DFT results

Formula, Space group, System, Method, Computed band gap Eg [eV]
ordered ScIn₀.₅Ga₀.₅O₃, P3̄m1, -, HSE06, 3.5
AlMnBi₂O₆, P4/mmm, at 8 gigapascals, HSE06, 0.0